First-principles data

orthorhombic CsRbC2 (Pnma)
functional: r²SCAN
shortest C–C bond length: 1.26 angstrom
first-neighbor distance r(Rb–C): 3.11 angstrom
first-neighbor distance r(Cs–C): 3.36 angstrom

orthorhombic Nb5Ru6Al (Immm)
functional: r²SCAN
mean atomic volume: 15.4 Å³/atom

orthorhombic Sr3Al (Pnma)
functional: r²SCAN
magnetization: 0.065 T
spin polarization of the density of states at the Fermi level: 84 %

monoclinic La2OSe2 (P21/c)
functional: r2SCAN shifted to the HSE06 gap
refractive index at 589 nm in a direction 40° from the a axis: 2.58
index of refraction for b-polarized light (589 nm): 2.65
refractive index at 30° from [001] at a wavelength of 589 nm: 2.67

Ca3ZrPd4 (P4/mmm)
functional: r²SCAN
rigidity modulus: 28.2 GPa
modulus of elasticity: 74.8 GPa
Poisson coefficient: 0.33
mass per unit volume: 6.30 g cm⁻³
bulk modulus: 72.4 GPa
Ranganathan–Ostoja-Starzewski anisotropy index: 0.21

tetragonal YMn2Al5 (I4/mmm)
functional: r²SCAN
net magnetic moment μ: 0.00 μB/atom

hexagonal TaCoGa (P-62m)
functional: r²SCAN
calculated E_gap: 0.00 eV

monoclinic Rb2Li4Gd4S9 (C2/m)
functional: r2SCAN shifted to the HSE06 gap
static index of refraction (electronic only): 2.19
electronic contribution to the dielectric constant: 4.80
refractive index at 589 nm: 2.30
zero-frequency electronic birefringence Δn(0): 0.069
birefringence at 589 nm: 0.084
Abbe number (νd): 15

monoclinic ZnW2O6 (Cc)
functional: r2SCAN+U shifted to the HSE06 gap
calculated offset of the absorption onset above the band gap: 0.29 eV
photon energy at which the direct absorption coefficient reaches 10 μm⁻¹: 1.54 eV
direct-transition absorption coefficient α(589 nm): 13 per μm
limiting efficiency of a 0.5-micrometre-thick solar cell based on the direct absorption spectrum: 12.9 %

LaPt3 (R-3m)
functional: r²SCAN
formation energy from the elements: -1.02 eV atom⁻¹

monoclinic Nb3I7Br (Cm)
functional: r2SCAN+rVV10
hole effective mass along a: 1.5 m0
effective mass of holes in the b direction: 1.5 m0

SrSnTa2O7 (I-4m2)
functional: r2SCAN with spin–orbit coupling
r²SCAN bandgap including SOC: 0.74 eV

trigonal TlAs2O6 (P-31m)
functional: r2SCAN shifted to the HSE06 gap
real part of the refractive index at 589 nm with the electric field perpendicular to c: 2.09
refractive index nc at 589 nm: 2.21

orthorhombic HfNb2As (Cmcm)
functional: r²SCAN
calculated E_gap with SO coupling: 0.00 eV

BaLaMg10 (Pmmm)
functional: r²SCAN
CIE 1976 lightness: 85
a* (CIELAB colour): 1
b* coordinate in CIELAB colour space: -2
chroma C*: 2

orthorhombic Ag2S (Ama2)
functional: HSE
calculated lowest direct bandgap: 1.49 eV
calculated E_gap with SO coupling: 1.42 eV
experiment: Ag2S (P21/c): band gap 1.1 eV (approximate); Ag2S (monoclinic, P21/c): band gap 1.0 eV